DFT results

r2SCAN gives an Ti atom inserted into amorphous W39Si23N38 (geometry-optimized from the largest cavities, site average) (remark: not checked against measurements; a learned potential made the glass; an estimate, as the glass settled further at some sites; the glass settled further at some sites) a solution energy (against bulk Ti) of -1.80 eV.
optB86b-vdW on r²SCAN geometries predicts that Al at the Nb position (Al_Nb) in niobium disilicide (P6_222) (remark: not checked against measurements) has a solution energy (against bulk Al and bulk Nb) of 3.07 eV.
RPBE on r²SCAN geometries gives Sb at the Nb position (Sb_Nb) in niobium trialuminide (I4/mmm) (rich limits from the elemental reference phases or the onset of spontaneous vacancy formation, neglecting secondary compound phases) (remark: not checked against measurements) a solution energy (Nb-rich, Sb from bulk Sb) of 4.85 eV and a solution energy (Al-rich, Sb from bulk Sb) of 3.18 eV.
PBEsol on r²SCAN geometries predicts that an extra Co atom in amorphous silicon oxycarbide with 9% C and no H (charge -1, Fermi level at mid-gap, mean over cells' lowest sites) (remark: not checked against measurements; the glass is a bond-switching model) has a solution energy (against bulk Co) of 4.11 eV and a solution energy (against a free Co atom) of -1.71 eV.